Calculated properties

At the r2SCAN level, Mn3Zn2Tl (space group P4/mmm) shows a net magnetic moment μ of 1.93 Bohr magnetons per atom. At the PBE level, InSn (space group C2/m) shows an electronic density of states near the Fermi level (within about 0.2 eV) of 0.470 states/eV per atom and an average Fermi velocity of 13.18 10⁵ m/s. According to PBEsol, In2GaSb3 (space group P3m1) (biaxial ε∥ = +4.5%, (10-10) plane) has an electronic density of states near the Fermi level (within about 0.2 eV) of 0.061 states/eV per atom and an average in-plane stress (tensile positive) of 3.274 GPa. According to RPBE, Na3PS2Se2 (space group Cc) (ordered variant in Cc) (remark: doubtful: it includes the strain energy of another functional's geometry) has a total energy with respect to the Fmm2-ordered phase of 2.532 meV/atom. At the PET-OMat-S (machine-learned potential) level, ordered Nb0.5Ta0.5Mo (space group Fm-3m) shows a minimum optical phonon frequency ω_min at the Γ point (imaginary modes negative) of 178.1 cm⁻¹. At the r2SCAN+D3(BJ) level, HfSnS2Se2 (space group P3m1) (-1.5% axial strain in the [11-20] direction) shows a cell length a of 3.711 Å, a unit-cell parameter c of 12.29 Å, a crystal density of 5.937 g/cm^3, a mean nearest-neighbour distance of 2.593 Å, a d_min(Hf–first shell) of 2.540 Å and a maximum distance from Hf to its first-shell neighbors of 2.677 Å. According to PBEsol, wurtzite cadmium(II) selenide (+1.6% equibiaxial strain in (11-20), other strain components zero) has a mean nearest-neighbour distance of 2.662 Å, a d_min(Cd–first shell) of 2.662 Å and a maximum distance from Cd to its first-shell neighbors of 2.673 Å. According to PBEsol, Ga2AlInAsP3 (space group Cm) has a crystal density of 4.234 g/cm^3, a mean nearest-neighbour distance of 2.387 Å, a cell length a of 13.11 Å, a lattice parameter b of 3.962 Å, a unit-cell parameter c of 6.886 Å and an angle β between the conventional lattice vectors a and c of 99.89 deg.